Calculated properties

Crystal & Symmetry & Case & Functional & Result \\
\hline
BiNa2KBr6 & No. 146 & -0.8% (0001) biaxial strain & PBEsol & energy relative to the unstrained cell 0.298 meV/atom; mean in-plane stress, positive in tension -0.180 GPa \\
NaGeCl3 & R3c & +0.75% biaxial strain in the (0001) plane & PBEsol & energy relative to the unstrained cell 0.177 meV/atom; mean in-plane stress, positive in tension 0.138 GPa \\
gallium germanium telluride & No. 12 & +2.25% [100] uniaxial strain & r2SCAN+rVV10 & energy relative to the unstrained cell 3.829 meV/atom; uniaxial stress, positive in tension 1.961 GPa \\
ringwoodite (magnesium orthosilicate) & - & -3.6% (001) biaxial strain & MACE-MPA-0+D3(BJ) (machine-learned potential) & energy relative to the unstrained cell 30.33 meV/atom; mean in-plane stress, positive in tension -15.31 GPa \\
CdSe & Fm-3m & +2% biaxial strain in the (001) plane, other dimensions held & HSE06 & energy relative to the unstrained cell 8.533 meV/atom; mean in-plane stress, positive in tension 2.794 GPa \\
AlInSc2N4 & No. 12 & -2.4% [100] uniaxial strain & PET-MAD-S 1.6 (machine-learned potential) & energy relative to the unstrained cell 7.853 meV/atom; uniaxial stress, positive in tension -9.601 GPa \\
GaAl3As4 & P-43m & +1.5% biaxial strain in the (001) plane & PET-OMat-S+D3(BJ) (machine-learned potential) & energy relative to the unstrained cell 3.346 meV/atom; mean in-plane stress, positive in tension 1.547 GPa \\
silver fluoride & No. 194 & +1.2% (0001) biaxial strain & r²SCAN & energy relative to the unstrained cell 0.528 meV/atom; mean in-plane stress, positive in tension 0.482 GPa \\